Calculated properties

[LAK on r²SCAN geometries] amorphous InGaZnO4 cooled from the melt at 3 K/ps, In atom (bonded to 5 O; 3.42 Å from the defect) at interstitial H (charge +1; as a hydroxyl; nearest metals Zn at 2.4 Å, Zn at 2.5 Å, In at 2.6 Å, In at 2.8 Å and Ga at 3.3 Å) (remark: such values missed their lab check, which had only other elements; a learned potential made the glass): ¹¹⁵In NMR quadrupolar coupling parameter C_Q = -186 MHz